formula	symmetry	case	functional	result
Pb₂Nb₂O₇	C2/m	fixed Sn₂Nb₂O₇ cell	DFT (r2SCAN)	mean NN distance 1.942 Å; mean distance d_avg of the 4 nearest atoms from the Pb site 2.369 Å
Zr2RuIn	P4/mmm	at 8 GPa	TM	mean atomic volume 19 A^3/atom